[DD-PBE0 on HSE06 geometries] rutile stannic oxide, cobalt substituting for tin (CoSn), charge -1, spin 2, about D2h symmetry, nucleus: Sn with 6 O at 2.04 to 2.09 Å, 3.15 Å from the atom with the most spin, mean of 2 alike (remark: the isotropic part lacks core polarization): isotropic ¹¹⁹Sn hyperfine coupling a = 37.0 MHz, axial ¹¹⁹Sn hyperfine coupling b (A∥ = a + 2b) = 0.54 MHz
[HSE06] monoclinic HfO2 (space group P21/c), Sn on Hf's site next to Sn on Hf's site, charge +1, spin 1/2, about C1 symmetry, nucleus: Sn with 7 O at 2.03 to 2.36 Å, part of the defect, 2.17 Å from the atom with the most spin (remark: the isotropic part lacks core polarization): isotropic ¹¹⁹Sn hyperfine coupling a = 123 MHz, axial ¹¹⁹Sn hyperfine coupling b (A∥ = a + 2b) = 5.13 MHz